Computed values

Calculations on Zn2CuMg4 in R-3m with r2SCAN meta-GGA yield a volume-normalized absorption cross section of a small nanosphere in water (400–700 nm) of 11 μm²/μm³ and a volume-normalized absorption cross section of a small nanosphere in water (700–1350 nm) of 4.0 μm²/μm³. With r2SCAN meta-GGA, we obtain for Ti4GeSb2 in I4/mcm a density of states at the Fermi level with spin-orbit coupling of 0.77 per eV per atom. With r²SCAN+rVV10, we obtain for InSbBr6 in C2 an effective electron mass along a* of 0.97 m_e, a conduction-band effective mass along b of 1.1 m_e and an electron m* (∥ c) of 1.8 m_e. Calculations on GaTlP2S7 in C2 with r2SCAN meta-GGA yield a computed direct band gap with SOC of 2.29 eV. Calculations on PtIr3La2Si4 in P-4m2 with r2SCAN meta-GGA yield a hyperbolic window width of 0.00 eV and an average interband ε₂ between 800 and 2500 nm of 35. Calculations on LaYCo2O6 in Pmc21 with r²SCAN+U yield a magnetic moment of 0.00 μB per atom. With r²SCAN + SOC, we obtain for Ir2TiBa4O10 in Cmc21 an Eg (r2SCAN+SOC) of 0.60 eV. Calculations on InCuY2S4 in Cmcm with r2SCAN meta-GGA yield a NN Cu–S separation of 2.31 Å, a NN Y–S separation of 2.71 Å and a NN In–S separation of 3.07 Å.